Formula, Symmetry, Case, Method, Remark, Result
strontium palladium ruthenium germanide SrPdRuGe2, I-4m2, constrained to the SrNiRuGe2 lattice, DFT (r2SCAN), -, c-axis resistivity scaling figure of merit (ρ0λ) 16.77 10⁻¹⁶ Ω m²
indium aluminum gallium selenide In2AlGaSe4, Cm, -, DFT (r2SCAN), -, V/N 27.6 Å3/atom
MgNiO2, P4/mmm, -, PBEsol+DMFT, -, largest paramagnetic-state d-shell local moment at long times 1.879 Bohr magnetons; maximum short-time (τ = 0) d-shell moment 1.909 Bohr magnetons
lanthanum scandium indium oxide La2ScInO6, R-3, -, DFT (r2SCAN), -, calculated min. direct gap 4.952 eV
magnesium iron fluoride MgFeF6, R-3, -, DFT (r2SCAN), "doubtful: the average over energy may be far from the value at the Fermi level itself, and can even change the other way", DOS within ~0.2 eV of EF 0.611 states/eV per atom
Cs6B2SO5, Pm, -, DFT-PBEsol, doubtful, harmonic mean of the directional hole effective masses 4.645 m_0
Ga3AlP2As2, Pmm2, at 1.5 GPa, r²SCAN+D3(BJ), -, V/N 20.9 Å3/atom
strontium gold gallium nitride SrAuGaN, P4/nmm, -, optB88-vdW, doubtful, DOS within ~0.2 eV of EF 0.265 states/eV per atom